We ran GGA-PBEsol on InGaO3 in R3c (+1.6% uniaxial strain along [11-20]) and found that its energy relative to the unstrained cell is 1.992 meV/atom and its uniaxial stress, positive in tension is 3.648 GPa.

When a sheet of ordered W$_{0.5}$Mo$_{0.5}$Te$_{2}$ (+1% biaxial strain in its plane) is calculated with GGA-PBE, the energy relative to the unstrained cell is 2.688 meV/atom and the mean in-plane stress, positive in tension is 1.142 N/m.

We ran PET-OMat-S (machine-learned potential) on V6CoNi in Pm-3 (+2% uniaxial strain along [001]) and found that its energy relative to the unstrained cell is 4.852 meV/atom and its uniaxial stress, positive in tension is 6.115 GPa.

We ran GFN1-xTB (tight binding) on Ga$_{4}$NPAs$_{2}$ in No. 82 (+2% biaxial strain in the (001) plane) and found that its energy relative to the unstrained cell is 4.920 meV/atom and its mean in-plane stress, positive in tension is 1.900 GPa.

When B2 YZn (+2% biaxial strain in the (111) plane) is calculated with PET-MAD-S 1.6 (machine-learned potential), the energy relative to the unstrained cell is 7.376 meV/atom and the mean in-plane stress, positive in tension is 2.525 GPa.

When Zr$_{3}$Si$_{3}$N$_{8}$ in No. 174 (-1.6% biaxial strain in the (0001) plane) is calculated with GGA-PBE, the energy relative to the unstrained cell is 6.412 meV/atom and the mean in-plane stress, positive in tension is -4.076 GPa.

When WMoS$_{2}$Se$_{2}$ in No. 187 (+1% biaxial strain in the (0001) plane) is calculated with PBE+D3(BJ), the energy relative to the unstrained cell is 2.773 meV/atom and the mean in-plane stress, positive in tension is 2.509 GPa.

We ran PET-OMat-S (machine-learned potential) on LaMnSi2 in Cmcm (-3% biaxial strain in the (100) plane) and found that its energy relative to the unstrained cell is 20.47 meV/atom and its mean in-plane stress, positive in tension is -6.165 GPa.

When a sheet of GeBi$_{2}$Te$_{4}$ (+3% biaxial strain in its plane) is calculated with r²SCAN, the energy relative to the unstrained cell is 13.39 meV/atom and the mean in-plane stress, positive in tension is 2.876 N/m.

When In8 S1 Se6 Te1 in Cm (+0.8% (100) biaxial strain) is calculated with PBE+D3(BJ), the energy relative to the unstrained cell is 0.831 meV/atom and the mean in-plane stress, positive in tension is 0.556 GPa.

When Nb$_{5}$MoN$_{6}$ (niobium molybdenum nitride) in No. 187 (-2% biaxial strain in the (0001) plane) is calculated with CHGNet 0.3.0 (machine-learned potential), the energy relative to the unstrained cell is 7.123 meV/atom and the mean in-plane stress, positive in tension is -6.208 GPa.

We ran DFT-LDA on CoPdTe$_{4}$ (cobalt palladium telluride) in No. 10 (-2.4% biaxial strain in the (001) plane, other dimensions held) (remark: doubtful) and found that its energy relative to the unstrained cell is 13.37 meV/atom.

We ran PW91 on Al$_{6}$Ga$_{2}$P$_{7}$N in No. 8 (+1.5% shear strain between [001] and [010]) (remark: doubtful: it includes the strain energy of another functional's geometry) and found that its energy relative to the unstrained cell is 0.567 meV/atom.

When TiO2 in P3221 (+2.4% biaxial strain in the (0001) plane) is calculated with Buckingham (force field), the energy relative to the unstrained cell is 2.804 meV/atom and the mean in-plane stress, positive in tension is 0.878 GPa.

We ran GGA-PBEsol on CuAu-ordered silver indium selenide (-1.5% biaxial strain in the (110) plane) and found that its energy relative to the unstrained cell is 1.547 meV/atom and its mean in-plane stress, positive in tension is -0.599 GPa.

We ran PET-OMat-S (machine-learned potential) on CaMgHf₂P₄ in P4/mmm, tetragonal (shear strain of +2.25% between the [110] and [001] directions) and found that its energy relative to the unstrained cell is 1.377 meV/atom and its shear stress is 1.020 GPa.

We ran rev-vdW-DF2 on ordered Sn$_{0.25}$Ge$_{0.75}$Se in No. 8 (+6.75% shear strain between [001] and [010]) and found that its energy relative to the unstrained cell is 16.24 meV/atom and its shear stress is 3.060 GPa.

We ran optB88-vdW on Li$_{5}$TaO$_{5}$ (lithium tantalum oxide) in No. 12 (-0.8% uniaxial strain along [100]) and found that its energy relative to the unstrained cell is 0.289 meV/atom and its uniaxial stress, positive in tension is -1.177 GPa.

We ran GGA-PBE on ordered FeGa$_{1.5}$Al$_{1.5}$ in No. 10 (+0.5% biaxial strain in the (001) plane) and found that its energy relative to the unstrained cell is 0.466 meV/atom and its mean in-plane stress, positive in tension is 0.988 GPa.

We ran GGA-PBE on willemite-II silicon nitride (-0.5% biaxial strain in the (111) plane) and found that its energy relative to the unstrained cell is 0.993 meV/atom and its mean in-plane stress, positive in tension is -3.040 GPa.

When Ni$_{2}$PAsS$_{2}$ in No. 4 (+2% biaxial strain in the (001) plane, other dimensions held) is calculated with PET-OMat-S (machine-learned potential), the energy relative to the unstrained cell is 8.637 meV/atom and the mean in-plane stress, positive in tension is 4.446 GPa.

When Zr$_{2}$CN in No. 12 (+3.6% biaxial strain in the (001) plane) is calculated with PET-MAD-S 1.6 (machine-learned potential), the energy relative to the unstrained cell is 46.62 meV/atom and the mean in-plane stress, positive in tension is 15.32 GPa.

We ran PET-OMat-S+D3(BJ) (machine-learned potential) on WSeTe in No. 187 (+3% biaxial strain in the (0001) plane) and found that its energy relative to the unstrained cell is 22.92 meV/atom and its mean in-plane stress, positive in tension is 5.230 GPa.

When Sc$_{2}$InGaO$_{6}$ (scandium indium gallium oxide) in No. 146 (-3.6% biaxial strain in the (0001) plane, other dimensions held) is calculated with SevenNet-l3i5 (machine-learned potential), the energy relative to the unstrained cell is 44.85 meV/atom and the mean in-plane stress, positive in tension is -18.27 GPa.